Compound & System & Method & Remark & Equilibrium defect charge for any Fermi-level position within the band gap of monolayer MoS$_{2}$ [e] \\
\hline
O vacancy near the a-Al$_{2}$O$_{3}$/monolayer-MoS$_{2}$ interface & 2.1 Å from interface 1 in a-Al$_{2}$O$_{3}$, coordinated by 3 Al & HSE06+D3(BJ) & one site in one model; shallow levels aren't counted; a nearby site is lower; a lower state of another sort isn't counted; includes a wider rearrangement of the stack; a lower structure may be missing & 2 \\
an O dangling bond (backed by one Si) with F in place of the O near the interface of amorphous SiO2 on monolayer MoS2 & 0.5 Å into the amorphous SiO2 from interface 1 & HSE06+D3(BJ) & one site in one model; shallow levels aren't counted & 0.00 \\